Computed values

Calculations on La2NiPtPd4B (I4mm, no. 107) with MACE-MPA-0 (machine-learned potential) yield a G_VRH of 21.34 GPa, a modulus of elasticity (Hill average) of 60.39 GPa, a maximum zone-centre vibrational frequency of the computational cell of 526.2 cm⁻¹, an E_mix (ref. La2Pt2Pd4B and La2Ni2Pd4B, both I4/mmm) of 1.118 meV per atom and a polycrystalline Poisson's ratio ν (Hill average) of 0.415.
Calculations on the (11-20) surface plane of CoSb2O6 (P-31m, no. 162) (film thickness 10.4 Å) with PBEsol+DMFT (remark: not the ground state) yield a largest lasting magnetic moment of any d shell in the paramagnetic regime of 2.897 μ_B and a maximum short-time (τ = 0) d-shell moment of 2.917 μ_B.
With DFT-r2SCAN, we obtain for the (010) surface plane of Ta3Nb2C5 (Immm, no. 71) (film thickness 4.4 Å) a WF of 3.21 eV.
With DFT-HSE06, we obtain for a zirconium-for-lanthanum substitution in LaRuPdSi2 (I-4m2, no. 119) (substituted fraction x = 1/9) a near-Fermi-level density of states (DOS, window half-width ≈ 0.4 eV) of 0.342 states/eV per atom.